Within r²SCAN+rVV10, the ligand transfer F* + NbCl5 → Cl* + NbFCl4, which hands Cl to a top Al atom (originally bonded to 5 F) on α-AlF3(01-12), 5c site (lateral cell area of 1.92 nm²) (remark: the ligand ends on another atom) is found to have a product Cl-Al separation across the intended bond of 3.80 Å.